First-principles data

## BaSnVF6 in P1
r²SCAN+U results
mean Bader charge (Ba): 1.74 e
mean Bader charge (Sn): 1.60 e
mean Bader charge (V): 1.60 e
mean Bader charge (F): -0.82 e

## tetragonal CuDy2LiO2Se2 in P-4m2, #115
r²SCAN shifted to the HSE06 gap results
refractive index at 589 nm (across c): 2.60
refractive index at 589 nm (along c): 2.47